Simulation summary

hybrid DFT (HSE06) predicts that Ru replacing Si in zinc-blende SiGe (alloy with ordered site occupancies, energetically preferred defect structure taken separately for each charge) (remark: the same atoms are lower as another defect; not checked against measurements) has a change in charged-state formation energy at E<sub>F</sub> = VBM, q = -1, hydrostatic ΔV/V = +1.5% of 2 meV, a ΔE<sub>form</sub> (-1% strain, uniaxial stress ∥ [110], q = -1, E<sub>F</sub> at VBM, most stable orientation) of -97 meV and a ΔE<sub>form</sub> (+1% strain, uniaxial stress ∥ [110], q = -1, E<sub>F</sub> at VBM, most stable orientation) of -101 meV.
hybrid DFT (HSE06) predicts that the H interstitial in BN (F-43m) (most stable geometry for each charge state) (remark: not checked against measurements) has a hydrostatic strain-induced shift in formation energy for charge state q = 0 at ΔV/V = +1.5% of -191 meV, a change in defect formation energy at +2% biaxial strain in the (001) plane, most favorable orientation, charge state 0 of -404 meV, a ΔE<sub>form</sub> (-1% strain, uniaxial stress ∥ [110], q = 0, most stable orientation) of 17 meV and a ΔE<sub>form</sub> (+1% strain, uniaxial stress ∥ [110], q = 0, most stable orientation) of -187 meV.